DFT results

rev-vdW-DF2 predicts that an ordered monolayer of the aminosilane C6H17NSi (O-H* + R-SiMe2(NMe2) → O-SiMe2R* + HNMe2, R = ethyl) on α-quartz SiO2(0001) slab with a geminal hydroxyl coverage of 9.7 OH/nm² (2.44 molecules per square nanometre, with 2 in the computational cell) has an average number of bonds to the surface of 1 per molecule and a mean bond length between adsorbate Si and surface O of 1.70 angstrom.
rev-vdW-DF2 predicts that an ordered monolayer of the carboxylic acid C7H6O2 (R-COOH → RCOO* + H*, R = phenyl, H* on a surface anion) on bare m-HfO2(001) surface (2.53 molecules per square nanometre, with 2 in the computational cell) (remark: includes a rearrangement of the surface) has an average number of bonds to the surface of 2 per molecule and a mean bond length between adsorbate O and surface Hf of 2.17 angstrom.
rev-vdW-DF2 predicts that an ordered monolayer of the phosphonic acid C2H7O3P (R-PO(OH)2 → RPO3H* + ½ H2, R = ethyl) on unfunctionalized TiN(100) (4.48 molecules per square nanometre, with 2 in the computational cell) has an average number of bonds to the surface of 2 per molecule and a mean bond length between adsorbate O and surface Ti of 2.07 angstrom.
rev-vdW-DF2 predicts that an ordered monolayer of the sulfonic acid C6H6O3S (R-SO3H → RSO3* + H*, R = phenyl, H* on a surface anion) on bare anatase TiO2(101) (5.17 molecules per nm², 2 per cell) has an average number of bonds to the surface of 1 per molecule and a mean bond length between adsorbate O and surface Ti of 1.95 angstrom.
rev-vdW-DF2 gives an ordered monolayer of the thiol C2H6S (R-SH → RS* + ½ H2, R = ethyl) on bare Mo(110) (4.09 molecules per nm², 2 per cell) an average number of bonds to the surface of 3 per molecule and a mean bond length between adsorbate S and surface Mo of 2.44 angstrom.
rev-vdW-DF2 predicts that an ordered monolayer of the amine C6H7N (R-NH2 → RNH2*, R = phenyl) on bare Cu2O(111) (3.23 molecules per nm², 1 per cell) (remark: a non-stoichiometric surface may be more stable; includes a rearrangement of the surface) has an average number of bonds to the surface of 1 per molecule and a distance from the adsorbed molecule's N to the surface Cu it is bonded to of 1.96 angstrom.
rev-vdW-DF2 gives an ordered monolayer of the thiol C2H6S (R-SH → RS* + ½ H2, R = ethyl) on (0001) face of bare cobalt (4.76 molecules per square nanometre, with 1 in the computational cell) an average number of bonds to the surface of 3 per molecule and a mean bond length between adsorbate S and surface Co of 2.24 angstrom.
rev-vdW-DF2 predicts that an ordered monolayer of the phosphonic acid C6H7O3P (R-PO(OH)2 → RPO3H* + ½ H2, R = phenyl) on (100) face of bare copper (4.51 molecules per square nanometre, with 2 in the computational cell) has an average number of bonds to the surface of 3 per molecule and a mean bond length between adsorbate O and surface Cu of 2.14 angstrom.
rev-vdW-DF2 predicts that an ordered monolayer of the alkene C14H12 (Si-H* + R-CH=CH2 → Si-CH2CH2R*, R = biphenyl-4-yl) on H/Si(111) (1 ML, on-top sites) (5.21 molecules per square nanometre, with 2 in the computational cell) has an average number of bonds to the surface of 1 per molecule and a mean bond length between adsorbate C and surface Si of 1.92 angstrom.
rev-vdW-DF2 gives an ordered monolayer of the alkyne C8H6 (Ge-H* + R-C≡CH → Ge-CH=CHR*, R = phenyl) on H:Ge(100)-(2×1) with one Ge–H bond per dimer atom (3.13 molecules per square nanometre, with 2 in the computational cell) an average number of bonds to the surface of 1 per molecule and a mean bond length between adsorbate C and surface Ge of 1.95 angstrom.
rev-vdW-DF2 gives an ordered monolayer of the thiol C2H6S (R-SH → RS* + H*, R = ethyl, H* on a surface anion) on pristine (0001) face of the α polymorph of Al2O3 (5.11 molecules per square nanometre, with 1 in the computational cell) an average number of bonds to the surface of 1 per molecule and a distance from the adsorbed molecule's S to the surface Al it is bonded to of 2.22 angstrom.
rev-vdW-DF2 predicts that an ordered monolayer of the amine C6H7N (R-NH2 → RNH2*, R = phenyl) on bare m-WO3(001) surface (3.69 molecules per square nanometre, with 2 in the computational cell) has an average number of bonds to the surface of 1 per molecule and a mean bond length between adsorbate N and surface W of 2.42 angstrom.
rev-vdW-DF2 gives an ordered monolayer of the thiol C2H6S (R-SH → RS* + ½ H2, R = ethyl) on (111) face of bare nickel (5.5 molecules per square nanometre, with 2 in the computational cell) an average number of bonds to the surface of 2.5 per molecule and a mean bond length between adsorbate S and surface Ni of 2.22 angstrom.